Calculated properties

With RPBE//r2SCAN+rVV10, we obtain for the etch step (*O)3SiF + H2O(g) → (*O)2SiF(OH) + *OH (H2O breaking the Si-O back bond; biaxially strained by -2%) on SiO2(101) surface in the α-cristobalite phase with a silanol number of 4.9 OH/nm² (single silanols) (1.57 nm² cell) (remark: not checked against measurements) an adsorption energy ΔE_ads of the unreacted species (more negative = more strongly bound) of -0.35 eV, a reaction energy from separated reactants to product of 0.39 eV and a product energy relative to the separated reactants at the best site found of 0.25 eV.
With HSE06-D3(BJ)//r2SCAN+rVV10, we obtain for the reaction Si-H* + BMe3 → Si-BMe2* + CH4 (ligand exchange on a hydrogen-ended surface) on H:Si(100)-2×1 with both atoms of every dimer singly terminated (1.18 nm² cell) (remark: not checked against measurements) a binding energy of the reactant to the surface (negative if bound) of -0.36 eV, a reaction energy from separated reactants to separated products of -0.29 eV, a reaction energy ΔEr before product desorption, referenced to the separated reactants of -0.44 eV and a desorption energy of the gas-phase product of 0.15 eV.
With RPBE//r2SCAN+rVV10, we obtain for the etch step (*N)2SiF2 + HCl(g) → (*N)SiClF2 + *NH (HCl breaking the Si-N back bond; once the site has reacted with 1 HF) on amorphous Si3N4 with 4.3 NH2 and 4.3 NH per nm² (at the Si that starts bonded to F at 1.59, F at 1.61, N at 1.73 and N at 1.75 Å, whose 1.73 Å bond breaks, 1.16 nm² cell) (remark: not checked against measurements; a proton is already shared or passed in the adsorbed state; one patch of a glass that a learned potential made; one site of one small amorphous model; the surface is metastable, as it has a lower form) an adsorption energy ΔE_ads of the unreacted species (more negative = more strongly bound) of -0.36 eV.
Calculations on the reaction Ge-H* + Zr(NMe2)4 → Ge-Zr(NMe2)3* + HNMe2 (ligand exchange on a hydrogen-ended surface) on Ge(100)-(2×1), with one H on each dimer atom (1.28 nm² cell) with RPBE//r2SCAN+rVV10 (remark: not checked against measurements) yield an E_ads of the unreacted molecule (negative = bound) of 0.68 eV, a reaction energy from separated reactants to separated products of 0.18 eV, an energy of the adsorbed products relative to the separated reactants, before desorption of 0.60 eV and a desorption energy of the gaseous product of -0.42 eV.